optB88-vdW//rev-vdW-DF2 predicts that the Rh(CH2CHCH2)(CO)2* + O* → Rh(CH2CHCH)(CO)2* + OH* step on the (100) surface of Rh (remark: this method puts whole depositions too far uphill) has a reaction energy relative to isolated adsorbed species, without coadsorbate interactions of -0.30 eV.